When the H–W complex (Hᵢ–W_Hf) in ordered Hf₀.₅Zr₀.₅O₂ in No. 7 (polar orthorhombic phase, Hf and Zr in alternate (001) planes, charge -2, spin 1/2, about C1 symmetry, nucleus: Zr with 7 O at 2.03 to 2.35 Å, 3.76 Å from the atom with the most spin) is calculated with hybrid DFT (HSE06) (remark: hardly checked against measurements for such a metal; the isotropic part lacks core polarization), the anisotropic component (A∥ − A_iso)/2 of the ⁹¹Zr hyperfine tensor is -0.68 MHz.

When the C–C complex (CO–CO) in monoclinic zirconia in No. 14 (charge -1, spin 1/2, on the O site with 4 Zr at a mean 2.21 Å and the O site with 3 Zr at a mean 2.09 Å, about C1 symmetry, nucleus: Zr with 6 O at 2.08 to 2.29 Å and 1 C at 2.38 Å, 3.72 Å from the atom with the most spin) is calculated with hybrid DFT (HSE06) (remark: hardly checked against measurements for such a metal; this charge is never the stable one; the orbital term is left out, and may be large; the isotropic part lacks core polarization), the anisotropic component (A∥ − A_iso)/2 of the ⁹¹Zr hyperfine tensor is -4.79 MHz.